We ran LDA on the (0001) surface of CrAl3 [P63/mmc] (9.1 Å film) (remark: doubtful) and found that its work function is 4.56 eV.

We ran WC on NbCr [#221] and found that its density of states within about 0.2 eV of the Fermi level is 0.853 states/eV per atom and its mean Fermi velocity is 5.532 10⁵ m/s.

When Pb3Zn2S2Te3 (010) [#8] (4.1-Å-thick slab) is calculated with r2SCAN, the electron affinity is 3.35 eV.

When RbCdSbBr6 [#149] is calculated with PBEsol, the bulk modulus is 12 GPa.

When ZnInPS (11-20) [#160] (4.0-Å-thick slab) is calculated with HSE06, the electron affinity is 3.18 eV.

When the (100) surface of K2NiCl4 [I4/mmm] (11.8 Å film) is calculated with PBEsol (remark: doubtful), the density of states within about 0.2 eV of the Fermi level is 0.167 states/eV per atom, the spin polarisation near the Fermi level is -38.34 % and the largest spin moment on one atom is 1.393 μB.

We ran MACE-MPA-0 (machine-learned potential) on La2Mn2Rh3B4 [#69] and found that its formation energy is -0.48 eV per atom.

When Co6BSi2 [#189] is calculated with PBEsol+DMFT, the largest lasting moment of a d shell in the paramagnet is 0.452 μB and the largest instantaneous moment of a d shell is 1.459 μB.